According to SevenNet-l3i5 (machine-learned potential), PbZnSb4O12 [P-31m] has a lowest optical phonon at the zone centre (negative if imaginary) of 58.20 cm⁻¹. At the SevenNet-l3i5 (machine-learned potential) level, LiAlHf2O6 [Pmm2] shows a lowest optical phonon at the zone centre (negative if imaginary) of -277.1 cm⁻¹. At the GFN1-xTB (tight binding) level, tin silicide (SnSi) [Pmma] shows a lowest optical phonon at the zone centre (negative if imaginary) of 18.34 cm⁻¹. At the PET-OMAD-S (machine-learned potential) level, palladium cobalt silicide (PdCoSi4) [P4/mmm] (+2.25% equibiaxial strain in (001)) shows a lowest optical phonon at the zone centre (negative if imaginary) of 141.0 cm⁻¹. At the DFT (PBE) level, wurtzite zinc sulfide shows a lowest optical phonon at the zone centre (negative if imaginary) of 70.25 cm⁻¹, a mean electronic relative permittivity of 5.869, a long-wavelength refractive index (mean over directions) of 2.423 and a birefringence (extraordinary less ordinary index) of 0.025. In experiments on ZnS (phase not stated), the electronic permittivity is 5.14 (298 K) and the refractive index is 2.368 (single crystal, at 589.3 nm, 300 K). In experiments on ZnS (wurtzite, P63mc), the size of the birefringence is 0.004 (single crystal, at 1400 nm). According to MACE-MPA-0 (machine-learned potential), LiYSeTe [P3m1] has a lowest optical phonon at the zone centre (negative if imaginary) of 84.24 cm⁻¹. At the PET-OMat-S (machine-learned potential) level, rock-salt hafnium nitride (-2.4% equibiaxial strain in (001)) shows a lowest optical phonon at the zone centre (negative if imaginary) of 450.0 cm⁻¹. At the DFT (PBEsol) level, hafnium cobalt silicide (HfCoSi2) [Pmmm] shows a lowest optical phonon at the zone centre (negative if imaginary) of -49.15 cm⁻¹. At the PET-OMat-S+D3(BJ) (machine-learned potential) level, 1T-hafnium disulfide [P-3m1] shows a lowest optical phonon at the zone centre (negative if imaginary) of 140.9 cm⁻¹. According to DFT (LDA), α-germanium telluride (+0.75% equibiaxial strain in (0001)) has a lowest optical phonon at the zone centre (negative if imaginary) of 62.20 cm⁻¹. According to PET-MAD-S 1.6 (machine-learned potential), indium gallium nitride (InGa3N4) [P3m1] has a lowest optical phonon at the zone centre (negative if imaginary) of 78.62 cm⁻¹. According to DFT (LDA), SnGeO4 [Cmmm] has a lowest optical phonon at the zone centre (negative if imaginary) of 114.4 cm⁻¹.